At the PET-OMat-S (machine-learned potential) level, Ti4FeCo3 (Im-3m) shows a shear modulus (Hill average) of 65.23 GPa, a Young's modulus (Hill average) of 172.1 GPa, a highest zone-centre vibration of the computed cell of 288.5 cm⁻¹, an energy of mixing from TiFe and TiCo in the Pm-3m structure of 2.214 meV/atom, a Poisson's ratio (Hill average) of 0.319 and a longitudinal speed of sound in a polycrystal of 6.051 km/s.
According to DFT (PBEsol), a Mg substitutional on In (Mg(In)) (site 2 of 2) in trigonal In2GaP3 (P3m1) (1 in 8) has a computed widest gap near the Fermi level of 0.826 eV and a computed gap between filled and empty levels of 0.000 eV.